{"formula": "4H-SiC", "sg": "#186", "case": "lanthanum replacing carbon, polytype 4H, h site of the C sublattice, charge q = -1, relaxed geometry with off-site La, free-carrier scattering omitted, defect density 1e20/cm³", "xc": "r²SCAN + T-matrix and Boltzmann transport", "remark": "this method missed its lab check on dopants that give free carriers", "mode-averaged phonon scattering rate at 2 THz due solely to defect-induced mass disorder [ns⁻¹]": 2.0, "mode-averaged phonon scattering rate at 3 THz due solely to defect-induced mass disorder [ns⁻¹]": 18, "mode-averaged phonon scattering rate at 4 THz due solely to defect-induced mass disorder [ns⁻¹]": 170, "mode-averaged phonon scattering rate at 6 THz due solely to defect-induced mass disorder [ns⁻¹]": 230, "mode-averaged phonon scattering rate at 8 THz due solely to defect-induced mass disorder [ns⁻¹]": 72, "mode-averaged phonon scattering rate at 12 THz due solely to defect-induced mass disorder [ns⁻¹]": 77}
{"formula": "O vacancy in the vicinity of the a-SiO2/a-Al2O3 interface", "case": "d = 4.7 Å from interface 1 into a-SiO2, local coordination 2 × Si", "xc": "TASK", "remark": "one site in one model; a metastable level in HSE06; a lower state of another sort isn't counted; the same calculation in HSE06 missed its lab check", "ε(+2/+1) − E_VBM, a-Al2O3 [eV]": 2.67, "ε(+1/0) − E_VBM, a-Al2O3 [eV]": 0.17}
{"formula": "α-quartz SiO2", "case": "fluorine replacing oxygen, under the most favourable growth conditions for the dopant, Δμ_F = -4.27 eV and Δμ_O = -4.53 eV relative to the elemental phases", "xc": "r²SCAN with HSE06 band edges", "remark": "not checked against measurements", "defect formation energy ΔH_D,q (q = +1, E_F = E_V) [eV]": -2.91, "defect formation energy ΔH_D,q (q = 0, E_F = E_V) [eV]": 2.55, "defect formation energy ΔH_D,q (q = -1, E_F = E_V) [eV]": 7.57, "defect formation energy at mid-gap [eV]": 0.99}
{"formula": "ZnEt2 adsorbed on bare rutile TiO2(110)", "case": "0.87 intact molecules per nm²", "xc": "r²SCAN+rVV10", "remark": "not checked against measurements; depends on the slab's thickness; at best metastable, as a reacted form is lower in r2SCAN+rVV10", "E_ads (negative for stable adsorption) [eV]": -1.04}
{"formula": "removal of one fluorine atom from an isolated WF2Cl2 molecule to leave WFCl2", "xc": "r²SCAN-D4//ωB97X-D3(BJ)", "remark": "not checked against measurements", "dissociation energy at 0 K [eV]": 5.16}
{"formula": "Co(0001), with a full layer of H in fcc hollows", "case": "reaction aniline → C6H6N* + H* (by C-H scission), 0.84 nm² cell", "xc": "RPBE//r²SCAN+rVV10", "remark": "r2SCAN+rVV10 missed its lab check on barriers", "activation energy from the adsorbed state [eV]": 2.63, "saddle-point energy relative to the isolated reactants [eV]": 3.01}
{"formula": "cubic GaAs", "sg": "#216", "case": "1/2[1-10](111) slip, shuffle-type slip, interplanar direction compressed by 3%, energy counted with the work against the fixed normal stress", "xc": "PBEsol on r²SCAN geometries", "remark": "not checked against measurements", "unstable SFE with both in-plane and out-of-plane relaxation [mJ/m²]": 1010}
{"formula": "fcc Rh(111) roughened by a two-layer-high mound of about one monolayer of its own atoms", "case": "lateral cell area of 100 Å²", "xc": "r2SCAN", "remark": "not checked against measurements", "k∥-conserving fraction of electron reflection": 0.15, "interband share of electron reflection": 0.54}
{"formula": "the reaction CCCHCHO* → CCCHCO* + H* on Cu(111)", "xc": "r²SCAN+rVV10//rev-vdW-DF2", "remark": "the same calculation in rev-vdW-DF2 missed its lab check", "energy barrier for the surface reaction from the adsorbed initial state [eV]": 1.28}
{"formula": "low-density non-crystalline InGaZnO4 (mass density 4.75 g/cm³)", "case": "Ga atom (neighbours O at 1.81, 1.83 and 1.91 Å; H at 1.64 Å; nearest metal In at 3.14 Å; 1.64 Å from the defect) at an O vacancy holding two H (charge +2; as one H on metal and a hydroxyl; the missing O was bonded to 2 In and 1 Ga; nearest metals Ga at 1.7 Å, In at 2.0 Å, In at 2.4 Å, Ga at 3.3 Å and Zn at 3.8 Å)", "xc": "HSE06 on r²SCAN geometries", "remark": "such values missed their lab check; a learned potential made the glass", "quadrupole interaction constant C_Q of the ⁷¹Ga nucleus [MHz]": 21.6, "η_Q": 0.54}
{"formula": "Cl⁻ production by DEA to gas-phase GeCl4 with GeCl3 as the neutral fragment", "xc": "ωB97M-V//ωB97X-D3(BJ)", "remark": "not checked against measurements", "thermochemical onset at 0 K [eV]": 0.18}
{"formula": "monoclinic ordered Sc0.125Al0.875N", "sg": "#8", "case": "silicon replacing nitrogen, alloy with ordered site occupancy, 2a crystallographic site with 4 adjacent aluminum atoms, 1.94 Å away on average, μ_i set to the energy per atom of each pure element", "xc": "HSE06", "remark": "an unsure finite-size correction; not checked against measurements", "defect formation energy ΔH_D,q (q = +5, E_F = E_V) [eV]": -2.22}